First-principles data

| Crystal | Space group | Case | Method | Remark | Quadrupole coupling eQVzz/h of ¹⁷O [MHz] |
|---|---|---|---|---|---|
| HfO2 | Pca21 | interstitial O, charge +1, spin 1/2, about C1 symmetry, nucleus: O with 1 O at 1.32 Å and 2 Hf at 2.14 to 2.19 Å, part of the defect and with the most spin | DD-PBE0 on HSE06 geometries | this charge is never the stable one; the electron may be partly the host's own; the sign means little, as η is near 1 | -12.9 |